Simulation summary

At the r2SCAN+rVV10 level, a 6-atom Bi cluster on bare Si(100), with buckled dimers (p(2×2)) (unreacted with the surface) (remark: this method missed its lab check) shows a ΔE(upright or heaped − flat-lying) of 0.73 eV. According to DFT-PBEsol, 3-atom tin cluster on the (111) surface of rhodium (unreacted with the surface) (remark: the same calculation in r2SCAN+rVV10 missed its lab check) has a ΔE(upright or heaped − flat-lying) of 2.39 eV. According to RPBE, a 5-atom In cluster on bare TiC(100) (unreacted with the surface) (remark: the same calculation in r2SCAN+rVV10 missed its lab check; a larger cell may hold a lower, longer shape) has a ΔE(upright or heaped − flat-lying) of 0.32 eV. At the r2SCAN+rVV10 level, a 3-atom Mn cluster on θ-TaN(0001) with a full layer of NH in the sites of the next N (unreacted with the surface) (remark: this method missed its lab check; rests on an intact structure that is metastable against reacting with the surface; the slab's magnetism may be an artefact; an idealized termination) shows a ΔE(upright or heaped − flat-lying) of 0.52 eV.